DFT results

CrMnRuSi in I-4m2, No. 119 by r²SCAN → net magnetic moment μ 0.2 μB per atom
CaLaY2Co in P4/mmm, No. 123 by r²SCAN → net magnetic moment μ 0.0 μB per atom
Rb6Co3Cl14 in P1, No. 1 by r2SCAN+U+rVV10 → net magnetic moment μ 0.2 μB per atom
Ce2OsRhAs2O2 in P-4m2, No. 115 by r²SCAN → net magnetic moment μ 0.2 μB per atom
Ba7SeS5 in Cmcm, No. 63 by r2SCAN+rVV10 → net magnetic moment μ 0.0 μB per atom
SrFeN2 in P2_1/c, No. 14 by r²SCAN → net magnetic moment μ 0.2 μB per atom
Ca5P3 in Pnma, No. 62 by r2SCAN+rVV10 → net magnetic moment μ 0.0 μB per atom
pyrite-type NiSe2 in Pa-3, No. 205 by BLYP (remark: in its own antiferromagnetic order) → net magnetic moment μ 0.0 μB per atom
TlTi2Cl8 in P-1, No. 2 by r2SCAN+U+rVV10 → net magnetic moment μ 0.1 μB per atom
Rb2Cu(O2)Cl4 in I4/mmm, No. 139 by r2SCAN+rVV10 → net magnetic moment μ 0.0 μB per atom
La3Ge2 in P4/mbm, No. 127 by r²SCAN → net magnetic moment μ 0.2 μB per atom
NaSr2AmTi4O12 in P-42m by r²SCAN → net magnetic moment μ 0.3 μB per atom